Simulation summary

DFT-PBEsol predicts that CsCl-type AgLa(110) surface (space group Pm-3m, no. 221) (d_slab = 10.6 Å) has a density of states within about 0.2 eV of the Fermi level of 1.120 states/eV per atom. HSE03+SOC gives Cr2TaW(110) surface (space group Fm-3m, no. 225) (d_slab = 4.3 Å) a density of states within about 0.2 eV of the Fermi level of 0.718 states/eV per atom.